Compound & Space group & Method & Average Ti-site bond length (6 nearest neighbors) [angstrom] \\
\hline
monoclinic TiMgNa2Te4 & No. 10 & r2SCAN & 2.830 \\
monoclinic Ti2S3Se & No. 6 & r²SCAN+rVV10 & 2.452 \\
monoclinic Nb2TiN3 & No. 8 & r2SCAN & 2.194 \\
monoclinic Ti3S5Se & No. 8 & r²SCAN+D3(BJ) & 2.437 \\
Nb2Ti2CN3 & Pm & r2SCAN & 2.190 \\
GeTiO4 & P2/c & r2SCAN & 1.965 \\
monoclinic TiTa3CN3 & No. 6 & PBEsol & 2.204 \\
Tl2TiBr6 & C2/m & HSE06 & 2.505 \\
monoclinic Nb2TiSrO8 & No. 12 & HSE06 & 1.951 \\
TiO2 & C2/m & r2SCAN & 1.956 \\
monoclinic Ti2SSeTe2 & No. 6 & r²SCAN+D3(BJ) & 2.623 \\
monoclinic TiSnSi2O7 & No. 5 & r2SCAN & 1.994 \\
TiWS2Se2 & Cm & r²SCAN+rVV10 & 2.496 \\
TiHf2S2Se4 & C2 & r²SCAN+rVV10 & 2.537 \\